Calculated properties

Within r²SCAN, a BaPdSn3(1 0 0) slab in I4mm (4.9 Å thick) is found to have a surface energy of 0.65 J/m2. Within rMS-RPBEl, a Pt8Ag(0001) slab in P-31m (13.6 Å thick) (remark: doubtful: it includes the strain energy of another functional's geometry) is found to have a surface energy of 1.58 J/m2. The (11-20) surface of Ti3Pt2NiGe3 in P3m1 (4.1 Å film) was studied in LDA (remark: doubtful: it includes the strain energy of another functional's geometry), where its surface energy equals 2.25 J/m2. The (010) surface of CoNiB in Fdd2 (9.2 Å film) was studied in HSE (remark: doubtful: it includes the strain energy of another functional's geometry), where its surface energy equals 2.43 J/m2. a La3Co(1 0 0) slab in Pnma (3.5 Å thick) was studied in HSE (remark: doubtful: it includes the strain energy of another functional's geometry), where its surface energy equals 0.93 J/m2. The (11-20) surface of SrPdSb in P-6m2 (9.1 Å film) was studied in HSE (remark: doubtful: it includes the strain energy of another functional's geometry), where its surface energy equals 0.89 J/m2. Within PET-MAD-S 1.6 (machine-learned potential), the (100) surface of Ge11C in C2 (4.1 Å film) is found to have a surface energy of 0.58 J/m2. Within PBEsol+U, a Heusler TmPd2Sn(1 1 0) slab (4.7 Å thick) (remark: doubtful: it includes the strain energy of another functional's geometry) is found to have a surface energy of -0.02 J/m2. The (11-20) surface of CaLaPTe in R3m (15.1 Å film) was studied in r²SCAN, where its surface energy equals 0.94 J/m2. Within LDA, a CsZnI3(0 0 1) slab in C2/m (12.3 Å thick) is found to have a surface energy of 0.12 J/m2. a Na3BiO4(0 1 0) slab in P2/c (13.4 Å thick) was studied in LDA (remark: doubtful: it includes the strain energy of another functional's geometry), where its surface energy equals 0.73 J/m2. a SrPdRuGe2(1 0 0) slab in I-4m2 (8.4 Å thick) was studied in rMS-RPBEl (remark: doubtful: it includes the strain energy of another functional's geometry), where its surface energy equals 1.21 J/m2. Within MACE-MPA-0 (machine-learned potential), the (10-10) surface of LaPd2Ga in P63/mmc (3.8 Å film) is found to have a surface energy of 1.26 J/m2. Within PET-OMat-S (machine-learned potential), a Zr4Co(0 1 0) slab in Ibam (18.9 Å thick) is found to have a surface energy of 1.34 J/m2. an InGa2As2Sb(1 0 0) slab in I-4m2 (10.5 Å thick) was studied in optPBE-vdW (remark: doubtful: it includes the strain energy of another functional's geometry), where its surface energy equals 0.58 J/m2. Within rev-vdW-DF2, a FeCo4Ni4(0 0 1) slab in I4/mmm (6.9 Å thick) (remark: doubtful: it includes the strain energy of another functional's geometry) is found to have a surface energy of 2.78 J/m2.